DFT results

RPBE//rev-vdW-DF2 run on reaction Al(CH3CH(CH2)CH3)* → Al* + CH3CH(CH2)CH3* on Al-terminated D023-ZrAl3(110) (remark: this method puts whole depositions too far uphill) finished: reaction energy with each species adsorbed separately = 0.09 eV
rev-vdW-DF2 run on cyclo[CH₂CH₂CH₂CH₂CH₂]* → cyclo[CH₂CH₂CH₂CH₂CH]* + H* on the Al-terminated (101̄1) surface of Ni₂Al₃ (remark: not checked against measurements) finished: reaction energy with each species adsorbed separately = -0.48 eV
r2SCAN+rVV10 run on ZnF2(110), ligand transfer F* + Hacac → acac* + HF, which hands acac to a top Zn atom (originally bonded to 5 F), 1.65 nm² cell (remark: not checked against measurements; the product has a lower form) finished: reaction energy ΔE = E(separated products) − E(separated reactants) = 0.07 eV, desorption energy of the gaseous reaction product = 0.97 eV
HSE06-D3(BJ)//r2SCAN+rVV10 run on Ge(111), with one H on each top Ge atom, etch step (*Ge)2GeI2 + I(g) → (*Ge)GeI3 + *Ge• (I• breaking the Ge-Ge back bond; once the site has reacted with 1 HI), 1.25 nm² cell (remark: not checked against measurements; its electronic state is in doubt; without the halogen atom's spin-orbit coupling) finished: ΔE from the separated reactants to the product = -0.58 eV